{"formula": "Sn2NiF6", "case": "Ga substituting for Ni in a sheet, 1 in 4", "xc": "r²SCAN", "net spin moment of the cell [μB]": 5, "largest spin moment on one atom [μB]": 1.510}
{"formula": "wolframite-type GaTaO4", "sg": "P2/c", "case": "Fe substituting for Ga, 1 in 4", "xc": "GGA-PBEsol", "net spin moment of the cell [μB]": 5, "largest spin moment on one atom [μB]": 3.861}
{"formula": "Cl3FrMn", "sg": "P63/mmc, hexagonal", "case": "bismuth incorporated on the manganese sublattice (Bi_Mn), substituted fraction x = 1/6", "xc": "PBEsol+SOC", "remark": "doubtful: the moment doesn't fit the electron count, so bands are partly filled on this k-mesh", "net spin moment of the cell [μB]": 24.23, "largest spin moment on one atom [μB]": 4.415, "largest orbital moment on one atom, in size [μB]": 0.048}
{"formula": "Cl4CuLi3", "sg": "R3m, rhombohedral", "case": "neutral missing copper atom (v_Cu), cell size N_atoms = 32", "xc": "MS-B86bl", "net spin moment of the cell [μB]": 1, "largest spin moment on one atom [μB]": 0.257}
{"formula": "RhScZn4", "sg": "F-43m, cubic", "case": "niobium incorporated on the scandium sublattice (Nb_Sc), substituted fraction x = 1/4", "xc": "mBEEF", "net spin moment of the cell [μB]": 2, "largest spin moment on one atom [μB]": 1.139}
{"formula": "WO3", "sg": "Pbcn", "case": "Mg substituting for W, 1 in 8", "xc": "GGA-PBEsol", "remark": "doubtful: the moment doesn't fit the electron count, so bands are partly filled on this k-mesh", "net spin moment of the cell [μB]": 3.26, "largest spin moment on one atom [μB]": 0.900}
{"formula": "H5K3Pd", "sg": "P4/mbm, tetragonal", "case": "strontium incorporated on the potassium sublattice (Sr_K) (10-fold site), substituted fraction x = 1/12", "xc": "GGA-PBEsol", "remark": "doubtful: the moment doesn't fit the electron count, so bands are partly filled on this k-mesh", "net spin moment of the cell [μB]": 0.549, "largest spin moment on one atom [μB]": 0.023}
{"formula": "O4VZr", "sg": "C2/m, monoclinic", "case": "fluorine incorporated on the oxygen sublattice (F_O) (site 2 of 4), with 4.17% fluorine", "xc": "GGA-PBEsol", "net spin moment of the cell [μB]": 7, "largest spin moment on one atom [μB]": 1.346}
{"formula": "MgCd2SSe2", "sg": "Imm2", "case": "Bi substituting for Se, 1 in 10", "xc": "r²SCAN", "net spin moment of the cell [μB]": 1, "largest spin moment on one atom [μB]": 0.291}
{"formula": "KNaWO2F4", "sg": "P4/nmm", "case": "N substituting for O (site 1 of 2), 25% N", "xc": "r2SCAN+D3(BJ)", "net spin moment of the cell [μB]": 1, "largest spin moment on one atom [μB]": 0.523}
{"formula": "Be2LiNaP2", "sg": "P-3m1, trigonal", "case": "aluminum incorporated on the beryllium sublattice (Al_Be), substituted fraction x = 1/8", "xc": "r2SCAN+rVV10", "remark": "doubtful", "net spin moment of the cell [μB]": 0.000, "largest spin moment on one atom [μB]": 0.000}
{"formula": "scheelite-type yttrium orthovanadate", "case": "neutral missing oxygen atom (Va_O), cell size N_atoms = 24", "xc": "GGA-PBEsol", "net spin moment of the cell [μB]": 2, "largest spin moment on one atom [μB]": 0.967}